DFT results

At the HSE06 fit to orders, Monte Carlo level, SrFe4O7 [No. 176] (couplings: orders-hse06, transition: Néel, kelvin: 300) (remark: classical, and 1020 K with the quantum factor) shows a T_N (HSE06, fit to magnetic configurations) of 730 K.
According to r2SCAN meta-GGA, Hf2Nb2Mn6GaAl [No. 164] has a G of 91 GPa and an E-modulus of 209 GPa.
According to r²SCAN+U, Ca2NiMoO6 [P4/mmm] has a largest atomic magnetic moment of 1.48 Bohr magnetons, a saturation magnetisation μ_0M_s of 0.00 T, a magnitude of the spin polarisation of the Fermi-level density of states of 0.00 % and an energy of the lowest non-ferromagnetic order relative to the ferromagnetic state of -7 meV per magnetic atom.
According to r2SCAN meta-GGA, SnGe5Si [No. 82] has a calculated density of 5.06 g/cm^3, a formation energy ΔEcp relative to the most competing phases of 30 meV atom⁻¹ and a cohesive energy of the solid of 3.87 eV/atom.